At the PBEsol level, InGaAsSb (Pmm2) shows an atomic volume of 28.4 Å³ per atom. According to AM05+U, FeVO4-II (+1.5% shear strain between [001] and [010]) (remark: not the ground state) has a magnetization M of 0.83 μB per atom. According to HSE06@PBE, a sheet of ZrSnS4 (+0.5% biaxial strain in its plane) has an ionization energy of 7.24 eV. At the MACE-MPA-0 (machine-learned potential) level, Ni2Al5 (I4/mmm) (-1.2% uniaxial strain along [110]) shows an energy relative to the unstrained structure of 0.994 meV/atom and a stress along the uniaxial loading direction (positive for tension) of -1.899 GPa.